DFT (r2SCAN) run on NbW2Ge2Si4 (I4mm), (110) surface, 9.2 Å film finished: density of states N(E) averaged over approximately E_F ± 0.2 eV = 0.532 states/eV per atom
DFT-PBEsol run on Ti3Nb3GeSi2 (P-62m, hexagonal), (10-10) facet, 5.9 Å thin film finished: density of states N(E) averaged over approximately E_F ± 0.2 eV = 1.244 states/eV per atom
DFT (LDA) run on ZrMnPt2 (I4/mmm), (100) surface, 8.0 Å film finished: density of states N(E) averaged over approximately E_F ± 0.2 eV = 0.987 states/eV per atom, spin polarisation near the Fermi level = -30.57 %, largest local spin magnetic moment μ_spin = 4.258 μ_B
DFT (r2SCAN) run on PdAgF4, (100) slab, ~11 Å slab cut parallel to the {110} planes of the tetragonal parent structure finished: density of states N(E) averaged over approximately E_F ± 0.2 eV = 0.263 states/eV per atom